First-principles data

We ran r2SCAN with HSE06 band edges on substitutional Nb on the W site in barium tungsten oxide-II (Wyckoff 4e, x = 0.01, y = 0.16, z = 0.42) and found that its 0–0 transition energy for electron capture starting from charge state 0 is 3.81 eV, its lattice reorganization energy λ (e⁻ capture, initial q = 0) is 1.47 eV, its mean energy of the phonons coupled to electron capture by a center of charge 0 is 58 meV, its S (Huang–Rhys, lower bound) for e⁻ capture at q = 0 is 25.2, its configuration-coordinate crossing-point barrier for electron capture by the 0 charge state is 0.93 eV and its emission maximum assuming radiative electron capture by a center of charge 0 is 2.34 eV.

We ran r2SCAN on the (20-1) surface plane of FeHC5O4 (C2/m, No. 12) (O termination above O and Fe2H2C10O4) and found that its local moment on the iron atoms nearest the surface is 3.39 μ_B.

When a vacancy on the Se sublattice in ordered ZnTe0.5Se0.5 (R3m, No. 160) is calculated with HSE06, the ε(0/2+) − Ev is 0.72 eV and the Ec − ε(0/2+) is 0.82 eV.

When Cu as a dilute alloying solute in AlC4Ti3 (Pm-3m, No. 221) is calculated with r2SCAN (remark: it replaces C), the solution energy at the solubility limit is 1.31 eV and the solute misfit volume is 9.4 Å³ per solute atom.

When a random alloy of Al3FeC3 (R-3m) is calculated with r2SCAN, the formation energy per atom is 0.05 eV atom⁻¹.

When a random alloy of Co0.25Mn0.75Si (P213) is calculated with r2SCAN, the volume per atom is 11.5 Å³/atom.

When the (10-10) surface plane of GaMg2 (P-62c, No. 190) (Mg termination above Mg and 2 Ga) is calculated with r2SCAN, the E_vac − EF is 3.89 eV.

When Au as a dilute alloying solute in hcp elemental ruthenium is calculated with r2SCAN (remark: it replaces Ru), the solution energy relative to the elemental solute is 1.36 eV, the solution energy at the solubility limit is 1.36 eV, the solute misfit volume is 3.4 Å³ per solute atom and the strongest solute–vacancy binding energy among neighboring sites is 0.43 eV.